First-principles data

Task: estimate the DFT (r2SCAN) result for Ru₂BeSi (No. 225).
Answer: TDDFT absorption depth at 30.4 nm 21.6 nm, TDDFT absorption depth at 58.4 nm 7.2 nm, reflectivity at 30.4 nm (TDDFT) 1.03 % and reflectivity at 58.4 nm (TDDFT) 28.9 %

Task: estimate the DFT (r2SCAN) result for Co₆Al₅Si (No. 65).
Answer: TDDFT absorption depth at 30.4 nm 25.4 nm, TDDFT absorption depth at 58.4 nm 10.5 nm, reflectivity at 30.4 nm (TDDFT) 0.54 % and reflectivity at 58.4 nm (TDDFT) 18.1 %

Task: estimate the DFT (r2SCAN) result for BeS (P63/mmc).
Answer: TDDFT absorption depth at 30.4 nm 295.1 nm, TDDFT absorption depth at 58.4 nm 13.0 nm, reflectivity at 30.4 nm (TDDFT) 0.50 %, reflectivity at 58.4 nm (TDDFT) 26.3 % and α⁻¹(30.4 nm)/α⁻¹(58.4 nm) 22.7

Q: What does DFT (r2SCAN) give for Al₃BS₆ (No. 7)?
A: The TDDFT absorption depth at 30.4 nm is 297.8 nm, the TDDFT absorption depth at 58.4 nm is 19.4 nm, the reflectivity at 30.4 nm (TDDFT) is 0.25 % and the reflectivity at 58.4 nm (TDDFT) is 10.7 %.

Task: estimate the DFT (r2SCAN) result for Be2Si8C9 (P-4m2).
Answer: TDDFT absorption depth at 30.4 nm 50.8 nm, TDDFT absorption depth at 58.4 nm 9.8 nm, reflectivity at 30.4 nm (TDDFT) 0.85 % and reflectivity at 58.4 nm (TDDFT) 44.2 %

Task: estimate the DFT (r2SCAN) result for Pt₂Cu₅Ge (No. 55).
Answer: TDDFT absorption depth at 30.4 nm 13.4 nm, TDDFT absorption depth at 58.4 nm 8.0 nm, reflectivity at 30.4 nm (TDDFT) 1.27 % and reflectivity at 58.4 nm (TDDFT) 9.4 %

Q: What does DFT (r2SCAN) give for Li2AcAlS4 (Ama2)?
A: The TDDFT absorption depth at 30.4 nm is 191.4 nm, the TDDFT absorption depth at 58.4 nm is 13.5 nm, the reflectivity at 30.4 nm (TDDFT) is 0.25 % and the reflectivity at 58.4 nm (TDDFT) is 7 %.

Q: What does DFT (r2SCAN) give for Ru2AlSi (Fm-3m)?
A: The TDDFT absorption depth at 30.4 nm is 29.8 nm, the TDDFT absorption depth at 58.4 nm is 6.9 nm, the reflectivity at 30.4 nm (TDDFT) is 0.79 % and the reflectivity at 58.4 nm (TDDFT) is 30.0 %.

Q: What does DFT (r2SCAN) give for LiAlSiS₄ (No. 23)?
A: The TDDFT absorption depth at 30.4 nm is 449.3 nm, the TDDFT absorption depth at 58.4 nm is 24.8 nm, the reflectivity at 30.4 nm (TDDFT) is 0.16 %, the reflectivity at 58.4 nm (TDDFT) is 6.9 % and the α⁻¹(30.4 nm)/α⁻¹(58.4 nm) is 18.1.

Q: What does DFT (r2SCAN) give for thorium monophosphide (ThP) (No. 225)?
A: The TDDFT absorption depth at 30.4 nm is 20.8 nm, the TDDFT absorption depth at 58.4 nm is 17.2 nm, the reflectivity at 30.4 nm (TDDFT) is 1.65 % and the reflectivity at 58.4 nm (TDDFT) is 3.3 %.

Task: estimate the DFT (r2SCAN) result for RhIr₂ (No. 71).
Answer: TDDFT absorption depth at 30.4 nm 12.6 nm, TDDFT absorption depth at 58.4 nm 3.5 nm, reflectivity at 30.4 nm (TDDFT) 3.2 % and reflectivity at 58.4 nm (TDDFT) 29.6 %

Task: estimate the DFT (r2SCAN) result for Li₈TaO₆ (No. 2).
Answer: TDDFT absorption depth at 30.4 nm 18.7 nm, TDDFT absorption depth at 58.4 nm 12.9 nm, reflectivity at 30.4 nm (TDDFT) 0.59 % and reflectivity at 58.4 nm (TDDFT) 4.6 %

Q: What does DFT (r2SCAN) give for Ba₇Ir₆O₁₉ (No. 12)?
A: The TDDFT absorption depth at 30.4 nm is 17.3 nm, the TDDFT absorption depth at 58.4 nm is 5.1 nm, the reflectivity at 30.4 nm (TDDFT) is 1.74 % and the reflectivity at 58.4 nm (TDDFT) is 15.1 %.

Task: estimate the DFT (r2SCAN) result for Li₅Si₂B₁₂ (No. 2).
Answer: TDDFT absorption depth at 30.4 nm 95.3 nm, TDDFT absorption depth at 58.4 nm 18.7 nm, reflectivity at 30.4 nm (TDDFT) 0.35 % and reflectivity at 58.4 nm (TDDFT) 10.6 %

Q: What does DFT (r2SCAN) give for ruthenium arsenide (RuAs) (No. 194)?
A: The TDDFT absorption depth at 30.4 nm is 25.1 nm, the TDDFT absorption depth at 58.4 nm is 7.6 nm, the reflectivity at 30.4 nm (TDDFT) is 0.58 % and the reflectivity at 58.4 nm (TDDFT) is 26.0 %.

Q: What does DFT (r2SCAN) give for WRuB4 (P-6m2)?
A: The TDDFT absorption depth at 30.4 nm is 25.9 nm, the TDDFT absorption depth at 58.4 nm is 5.7 nm, the reflectivity at 30.4 nm (TDDFT) is 0.76 % and the reflectivity at 58.4 nm (TDDFT) is 45.3 %.

Task: estimate the DFT (r2SCAN) result for Al₃BC (No. 185).
Answer: TDDFT absorption depth at 30.4 nm 97.7 nm, TDDFT absorption depth at 58.4 nm 36.2 nm, reflectivity at 30.4 nm (TDDFT) 0.38 % and reflectivity at 58.4 nm (TDDFT) 8.7 %